crystal, case, method, remark, harmonic vibrational frequency [cm-1]
alpha-cristobalite SiO₂ (101) surface carrying 4.9 × 10¹⁴ single silanols/cm², "band of the bend of OH bonded to Si (mixed with the Si-O stretch of OH bonded to Si; motion of the slab's own bonds; the lower in wavenumber of 2 such; one mode per cell) at the reacting site after the step O-HfBr3* + H2O → O-HfBr2(OH)* + HBr (earlier: HfBr4 binds at O-H and loses Br as HBr), cell area 1.6 nm²", rev-vdW-DF2, such values missed their lab check in r2SCAN+rVV10; the product may have lower forms, 871